DFT results

Crystal	Space group	System	Functional	Remark	Result	experimental value
hafnium(IV) silicate	Cmmm	V_{O}⁰ defect (next to 2 Si), 24-atom cell	PBE0@PBE	-	calculated maximum gap around the Fermi energy 3.270 eV; calculated HOMO-LUMO energy gap ΔE_HL 1.308 eV	undoped HfSiO4 (amorphous): band gap 6.0 eV
Mo₄GaSe₈	F4̄3m	V_{Se}⁰ defect (3-fold site), 26-atom cell	GGA-PBEsol	-	M_tot per cell 0.088 μ_B; largest local spin magnetic moment μ_spin 0.026 μ_B	-
rutile molybdenum(IV) oxide	P4₂/mnm	(100)-oriented surface, 4.6 Å film	GGA-PBEsol	doubtful	largest local spin magnetic moment μ_spin 0.560 μ_B	-
In₅GaSe₄S₂	Cm	2D sheet, 1 layer	r²SCAN+D3(BJ)	-	cleavage energy 0.25 J/m2	-
InGa2As3	Imm2	(010) surface, 12.5 Å film	GGA-PBEsol	-	E_vac − E_VBM 4.84 eV	-
ZrTiSi4	F222	Al substituting for Si (next to 9 Si, 2 Ti and 3 Zr), 1 in 24	GGA-PBEsol	-	a 4.932 Å; b-axis length 8.426 Å; c 8.768 Å; average distance from the impurity site to the 14 nearest atoms 2.896 Å; change in cell volume per atom 0.691 %	-
wurtzite ZnS	P63mc	(11-20) surface, 11.3 Å film	HSE06@PBE	-	E_vac − E_CBM 3.16 eV	ZnS (phase not stated): electron affinity 3.82 eV (300 K)
Zr4C3N	R-3m	neutral N-on-C antisite (site 1 of 2), 32-atom cell	LDA	-	D(E) averaged from about 0.4 eV below to about 0.4 eV above E_F 0.207 states/eV per atom	-
chromic chloride	-	2D sheet	MS2	-	net magnetization 0.75 μB per atom	-
BaSr₃Al₂Nb₂O₁₂	I4mm	-	r²SCAN	-	V/N 12.2 Å³ per atom	-
W₂MoS₄Se₂	Cm	V_{Se}⁰ defect (next to 1 Mo and 2 W), 27-atom cell	PBE+D3(BJ)	-	average outward relaxation of the first-neighbor shell around the defect -0.030 Å; greatest distance moved by any host atom 0.101 Å	-
TiVO₄	P4̄2₁m	(100)-oriented surface, 9.1 Å film	PW91	-	net magnetization 0.17 μB per atom	-